Simulation summary

orthorhombic Cs$_{2}$AuInCl$_{6}$ (Pmn2$_{1}$, No. 31) by HSE06@PBE -> calculated band gap 2.0 eV
tetragonal TaNiAl$_{2}$ (I$\bar{4}$m2, No. 119), -4.5% uniaxial strain along [001] by MACE-MPA-0 (machine-learned potential) -> mean atomic volume 15 Å³ per atom